Crystal; Space group; Case; Functional; Remark; Isotropic ⁶⁹Ga hyperfine coupling a [MHz]; Axial ⁶⁹Ga hyperfine coupling b (A∥ = a + 2b) [MHz]
wurtzite GaN; P63mc; Mn on Ga's site next to a vacancy of Ga, charge -3, spin 2, about Cs symmetry, nucleus: Ga with 4 N at 1.87 to 1.97 Å, 3.14 Å from the atom with the most spin, mean of 2 alike; r2SCAN on HSE06 geometries; "may be spin-contaminated; the isotropic part lacks core polarization; in a test radical the isotropic part was over 25% off the all-electron value"; 45.1; 1.88